At the rev-vdW-DF2 level, rhombohedral tantalum niobium selenide Ta3NbSe8 (space group R-3m) (remark: doubtful: it includes the strain energy of another functional's geometry) shows an E_mix (ref. TaSe2 and NbSe2, both R-3m) of -1.377 meV atom⁻¹.